Computed values

orthorhombic Mg2PdO4 (space group Imma, No. 74), (110) face by r2SCAN+rVV10 -> surface energy γ 1.70 J/m²
rhombohedral Lu2ZrWRu4 (space group R-3m, No. 166), (11-20) face by DFT-r2SCAN -> surface energy γ 2.10 J/m²
ZnBe(CN2)2 (space group I-42d), (101) surface by DFT-r2SCAN -> surface energy γ 0.69 J/m²
hexagonal TiMoN2 (space group P6_3/mmc, No. 194), (10-10) face by DFT-r2SCAN -> surface energy γ 1.28 J/m²
Zr4Hg4C3 (space group P-3m1), (0001) surface by DFT-r2SCAN -> surface energy γ 0.47 J/m²
tetragonal K2SeCl4 (space group I4/mmm, No. 139), (213) face by r2SCAN+rVV10 -> surface energy γ 0.20 J/m²
tetragonal ZrNi4As2 (space group P4_2/mnm, No. 136), (211) face by DFT-r2SCAN -> surface energy γ 1.52 J/m²
K2PdSb2 (space group Cmcm), (110) surface by r2SCAN+rVV10 -> surface energy γ 0.35 J/m²
orthorhombic Sc2Se3 (space group Fddd, No. 70), (010) face by DFT-r2SCAN -> surface energy γ 0.47 J/m²
rhombohedral PmAlO3 (space group R-3c, No. 167), (12-32) face by DFT-r2SCAN -> surface energy γ 1.66 J/m²
hcp Cd, (0001) face by r2SCAN+rVV10 -> surface energy γ 0.50 J/m² [observed: Cd (phase not stated): mean surface energy = 0.67 J/m² (573 K)]
orthorhombic Ba3Sr9Bi4Br12 (space group Pmmm, No. 47), (001) face by DFT-r2SCAN -> surface energy γ 0.21 J/m²
NaTaSeS (space group P63mc), (0001) surface by r2SCAN+rVV10 (remark: may be polar) -> surface energy γ 0.83 J/m²
cubic Ba2RuH6 (space group Fm-3m, No. 225), (111) face by r2SCAN+rVV10 -> surface energy γ 0.55 J/m²
Ti3CO3 (space group P21/m), (001) surface by DFT-r2SCAN -> surface energy γ 0.84 J/m²
orthorhombic BaAu2Te2 (space group Fmmm, No. 69), (113) face by r2SCAN+rVV10 -> surface energy γ 0.33 J/m²
KSc3O5 (space group C2/m), (51-2) surface by r2SCAN+rVV10 -> surface energy γ 0.98 J/m²
trigonal Ni2Ga2Ge (space group P3m1, No. 156), (01-12) face, no spin by DFT-r2SCAN -> surface energy γ 1.17 J/m²
hexagonal ZrMnGe (space group P-62m, No. 189), (0001) face by DFT-r2SCAN -> surface energy γ 2.04 J/m²
trigonal Ba4Nb2O9 (space group P321, No. 150), (01-11) face by DFT-r2SCAN -> surface energy γ 0.84 J/m²
hexagonal Mn3N (space group P6_322, No. 182), (11-21) face by DFT-r2SCAN -> surface energy γ 1.58 J/m²
tetragonal Ta2Nb3Re5 (space group P4/mmm, No. 123), (110) face by DFT-r2SCAN -> surface energy γ 3.27 J/m²
hexagonal ThCo2Be3Al6 (space group P6/mmm, No. 191), (10-10) face, no spin by DFT-r2SCAN -> surface energy γ 1.66 J/m²
La7PdTa7MoO32 (space group P1), (10-1) surface by DFT-r2SCAN -> surface energy γ 1.05 J/m²